{"compound": "the gas-phase oxidative addition Rh(Me-amd)(CO)2 + SiH2Cl2 → Rh(Me-amd)(SiH2Cl)Cl(CO)2", "system": "Me-amd: N,N'-dimethylacetamidinate", "method": "ωB97X-D3(BJ)", "remark": "the path may end in a higher isomer of the product", "r_Si–Cl (broken bond, product geometry) [Å]": 4.71, "Si–Cl Mayer bond order in the product (broken bond)": 0.06, "r(Rh–Si) for the bond formed in the product [Å]": 2.30, "Mayer bond order (MBO) of the newly formed Rh–Si bond in the product": 0.82, "r(Rh–Cl) for the bond formed in the product [Å]": 2.47, "Mayer bond order (MBO) of the newly formed Rh–Cl bond in the product": 0.79}